[r2SCAN] Sn₄Ge₇Pb (P3m1): formation energy = 0.1 eV/atom
[HSE06] Cs2HgTe2 (I4/mmm): formation energy = -0.9 eV/atom
[HSE06] Y₅Si₂O₁₂ (C2/m): formation energy = -3.3 eV/atom
[HSE06] Hf₃Rh₂Cu (P4/mmm): formation energy = -0.7 eV/atom